Computed values

According to HSE12, NiAs-type MgSe (under biaxial strain of +1.5% in the (0001) plane) has a calculated band gap E<sub>g</sub> of 3.56 eV. When unstrained MgSe (zinc blende, F-43m) is measured, the band gap is 4.05 eV (300 K).
At the HSE level, ordered CdSe<sub>0.5</sub>S<sub>0.5</sub> (space group P-4m2) ((4,4) superlattice) shows a calculated band gap E<sub>g</sub> of 1.68 eV.